GGA-PBE gives SrCeO3 (P3m1) (+0.8% biaxial strain in the (0001) plane) a volume of 15.8 Å³ per atom.